the La-Mg-Al compound LaMgAl₄ [F4̄3m] was studied in HSE12s, where its computed band gap equals 0.00 eV.

ordered Ge₀.₅Sn₀.₅S₀.₅Te₀.₅ [R3m] was studied in r2SCAN, where its volume equals 26.8 Å³/atom.

Within rVV10, C₂₀H₁₈F₂N₂O₄ [P1̄] (at 1 GPa) is found to have a lowest optical phonon at the zone centre (negative if imaginary) of 52.06 cm⁻¹.

Within LDA, Sr₂ZrO₂Se₂ [I4/mmm] (remark: doubtful) is found to have a mean electron effective mass of 0.49 m_e.